{"formula": "wurtzite SiGe", "sg": "P63mc", "xc": "GGA-PBE", "ΔE (vs. R-3m phase) [meV atom⁻¹]": 22.04}
{"formula": "CdCl2", "sg": "P-4m2", "xc": "PBE+D3(BJ)", "ΔE (vs. R-3m phase) [meV atom⁻¹]": 82.59}
{"formula": "wurtzite GaP", "sg": "P63mc", "xc": "AM05", "remark": "doubtful: it includes the strain energy of another functional's geometry", "ΔE (vs. R-3m phase) [meV atom⁻¹]": -118.8}
{"formula": "TiZrO4", "sg": "I41/a", "xc": "PW91", "remark": "doubtful: it includes the strain energy of another functional's geometry", "ΔE (vs. R-3m phase) [meV atom⁻¹]": -179.1}
{"formula": "2H-GaS", "xc": "PET-MAD-S 1.6 (machine-learned potential)", "remark": "doubtful: it includes the strain energy of another functional's geometry", "ΔE (vs. R-3m phase) [meV atom⁻¹]": -3.16}
{"formula": "6H-GeC", "sg": "P63mc", "case": "P63mc starting geometry (form 2)", "xc": "SevenNet-0 (machine-learned potential)", "ΔE (vs. R-3m phase) [meV atom⁻¹]": -164.1}
{"formula": "Mg3ZnO4", "sg": "P4/mmm", "xc": "r²SCAN", "remark": "doubtful: it includes the strain energy of another functional's geometry", "ΔE (vs. R-3m phase) [meV atom⁻¹]": -0.93}
{"formula": "Ni3Fe", "sg": "I4/mmm", "xc": "r²SCAN", "remark": "doubtful: it includes the strain energy of another functional's geometry", "ΔE (vs. R-3m phase) [meV atom⁻¹]": -89.20}
{"formula": "Bi", "sg": "P4/nmm", "xc": "MACE-MPA-0 (machine-learned potential)", "ΔE (vs. R-3m phase) [meV atom⁻¹]": 22.06}
{"formula": "HfZrO4", "sg": "P21/c", "xc": "MACE-MPA-0 (machine-learned potential)", "ΔE (vs. R-3m phase) [meV atom⁻¹]": -42.16}
{"formula": "GeSb2Te4", "sg": "R3m", "xc": "rev-vdW-DF2", "ΔE (vs. R-3m phase) [meV atom⁻¹]": -106.8}
{"formula": "NaCoO2", "sg": "P-3m1", "xc": "MACE-MPA-0+D3(BJ) (machine-learned potential)", "ΔE (vs. R-3m phase) [meV atom⁻¹]": 27.37}